First-principles data

1. solid Ti2(dmae)4(C2H4O2)2 (C2H4O2 has SMILES [O-]CC[O-]), molecular crystal, space group P-1, 1 formula unit per primitive cell: rev-vdW-DF2 average titanium–oxygen bond length 1.939 angstrom, average titanium–nitrogen bond length 2.438 angstrom, average bridged Ti–Ti distance 3.318 angstrom, shortest intermolecular d(O···H) 2.48 angstrom, shortest intermolecular d(C···H) 2.81 angstrom, min. intermol. H-H dist. 2.26 angstrom
2. α-cristobalite SiO₂(101) with a single-silanol surface concentration of 4.9 × 10¹⁴ cm⁻², reaction O-GaCl2* + H2O → O-GaCl(OH)* + HCl (co-reactant's ligand exchange; following O-H* + GaCl3 → O-GaCl2* + HCl; the grafted Ga is bonded to one O and one OH of the surface), 1.63 nm² surface cell: r²SCAN+rVV10 (remark: this method missed its lab check on barriers; a higher saddle may lie on the way) activation energy from the adsorbed state 1.34 eV, transition-state energy relative to the separated reactants 0.37 eV, E(TS) − E(adsorbed products) 0.14 eV, largest energy rise from any state to any later state along the reaction coordinate, including product desorption 1.44 eV
3. a-InGaZnO₄ surface at a coverage of 6.9 OH/nm², band of the umbrella of CH3 bonded to Al (2 modes per cell) at the reacting site before the step O-H* + O-AlMe2* → (O)2AlMe* + CH4 (earlier: AlMe3 monomer binds at O-H and loses Me as CH4), 1.2 nm² supercell: PBEsol (remark: such values missed their lab check in r2SCAN+rVV10; one small patch, and a learned potential made the glass) intensity-weighted average harmonic wavenumber 1135 cm⁻¹
4. nitrogen dangling bond with two Si neighbours and one Ga neighbour plus an added H atom, near the interface of Si₃N₄ grown on the polar faces of GaN, GaN(0001)/a-Si₃N₄, Ga face, interface 1, distance 1.4 Å into a-Si₃N₄: HISS (remark: one site in one model; the carrier is trapped on other atoms nearby; a lower structure may be missing; a form with H as a separate proton is probably lower; not checked against measurements) binding energy with respect to atomic H (positive = exothermic binding), q = 0 → 0 4.21 eV, H BE w.r.t. isolated atom (Fermi level at GaN VB maximum, positive = bound) 4.21 eV
5. theta-Al2O3 (C2/m), N on O's site next to N on O's site, in its lowest form at each charge: DD-r²SCAN (remark: the pair may not be bound; its two charges lie on unlike sites or axes; not checked against measurements) transition level ε(-2/0) measured from the VBM 5.11 eV, pressure dependence of the (0/-2) level above E_V, d(E_T − E_V)/dP 12 meV/GPa, pressure coefficient of E_C − ε(0/-2) 33 meV/GPa
6. atomic C adsorbed on Al-terminated D023-ZrAl3(110): optB88-vdW//rev-vdW-DF2 (remark: the same calculation in rev-vdW-DF2 missed its lab check) formation energy (reference species: CH₄(g), H₂(g)) 1.88 eV
7. bare Nb(110) surface, reaction WF6 → WF5* + F* (dissociative adsorption), surface cell area 1.23 nm²: rev-vdW-DF2//r²SCAN+rVV10 (remark: not checked against measurements; other bonds change too) reaction energy ΔE, separated reactants → product -4.62 eV
8. hexagonal La₂O₃, Zr-O pair (Zr(La)–Oᵢ), charge +2, spin 1/2, about C1 symmetry, nucleus: O with 1 O at 1.33 Å and 4 La at 2.60 to 2.82 Å, 1.33 Å from the atom with the most spin: DD-PBE0 on HSE06 geometries isotropic hyperfine interaction with the oxygen-17 nucleus -29.3 MHz, ¹⁷O anisotropic HFCC A_aniso (A∥ = A_iso + 2A_aniso) -61.0 MHz, quadrupolar coupling constant χ of oxygen-17 -15.4 MHz, atomic spin population (Voronoi partitioning) 0.336 electrons